First-principles data

We ran r²SCAN+rVV10 on amorphous Si0.93Y0.07O1.96 (remark: a learned potential made the glass) and found that its density is 2.370 g/cm³, its Young's modulus (Y) is 62.4 GPa, its ⟨CN_cation⟩ is 4.09, its bond length (mean) is 1.675 Å and its energy of formation is -3.00 eV atom⁻¹. We ran DFT (r2SCAN) on Fe0.64Cr0.1Co0.05P0.21 glass (remark: a learned potential made the glass) and found that its density is 6.964 g/cm³, its mean coordination number is 12.1, its bond length (mean) is 2.576 Å and its energy of formation is -0.0891 eV atom⁻¹. We ran r²SCAN+rVV10 on amorphous Ge0.37Te0.5Se0.13 (remark: a learned potential made the glass) and found that its density is 5.251 g/cm³, its Young's modulus (Y) is 23.2 GPa, its mean coordination number is 2.75, its bond length (mean) is 2.619 Å and its energy of formation is 0.00834 eV atom⁻¹. We ran r²SCAN+rVV10 on amorphous Sn0.15As0.5Te0.35 (remark: a learned potential made the glass) and found that its density is 5.542 g/cm³, its Young's modulus (Y) is 24.3 GPa, its mean coordination number is 2.90, its bond length (mean) is 2.710 Å and its energy of formation is 0.0441 eV atom⁻¹. When amorphous Ge0.28Te0.22Se0.5 is calculated with r²SCAN+rVV10 (remark: a learned potential made the glass), the density is 4.522 g/cm³, the Young's modulus (Y) is 16.1 GPa, the mean coordination number is 2.57, the bond length (mean) is 2.459 Å and the energy of formation is -0.121 eV atom⁻¹. When Fe0.62Co0.2Ta0.05B0.13 glass is calculated with DFT (r2SCAN) (remark: a learned potential made the glass), the density is 8.440 g/cm³, the mean coordination number is 12.5, the bond length (mean) is 2.522 Å and the energy of formation is 0.0404 eV atom⁻¹. We ran r²SCAN+rVV10 on amorphous Ga0.69Zn0.19In0.12Ox (remark: a learned potential made the glass) and found that its density is 5.504 g/cm³, its Young's modulus (Y) is 110 GPa, its ⟨CN_cation⟩ is 4.67, its bond length (mean) is 1.949 Å and its energy of formation is -1.90 eV atom⁻¹. When amorphous Al0.405Sr0.3Si0.295O1.5 is calculated with a learned potential, the density is 3.235 g/cm³, the number density n is 70.05 atoms/nm³ and the ⟨CN_cation⟩ is 4.964.